Simulation summary

| compound | space group | functional | result |
|---|---|---|---|
| SrBeO2 | No. 122 | PBE | ρ_calc 4.63 g cm⁻³; ΔE vs. competing phases 185 meV/atom; atomization energy per atom 5.45 eV atom⁻¹ |
| Pa2VRe3 | P63/mmc | r2SCAN | ρ_calc 16.33 g cm⁻³; ΔE vs. competing phases 80 meV/atom; atomization energy per atom 6.84 eV atom⁻¹; DOS at EF 1.36 per eV per atom |
| RhTe4 | P21/c | r2SCAN+rVV10 | ρ_calc 7.37 g cm⁻³; ΔE vs. competing phases 50 meV/atom; atomization energy per atom 3.42 eV atom⁻¹; DOS at EF 0.30 per eV per atom |
| Mn9Ga7Ge4 | No. 99 | r2SCAN | ρ_calc 7.01 g cm⁻³; ΔE vs. competing phases 50 meV/atom; atomization energy per atom 3.37 eV atom⁻¹; DOS at EF 0.39 per eV per atom |
| RbNbO3 | No. 99 | r2SCAN+U | ρ_calc 4.64 g cm⁻³; ΔE vs. competing phases 19 meV/atom |
| Ba2Ni3Sb4 | C2/c | PBE | ρ_calc 6.80 g cm⁻³; ΔE vs. competing phases 22 meV/atom; atomization energy per atom 3.77 eV atom⁻¹; DOS at EF 0.61 per eV per atom |
| Y3C4S | Immm | r2SCAN | ρ_calc 4.53 g cm⁻³; ΔE vs. competing phases 60 meV/atom; atomization energy per atom 6.59 eV atom⁻¹; DOS at EF 0.31 per eV per atom |
| Fe2OBr4 | No. 1 | PBE | ρ_calc 2.53 g cm⁻³; ΔE vs. competing phases 23 meV/atom; atomization energy per atom 3.29 eV atom⁻¹ |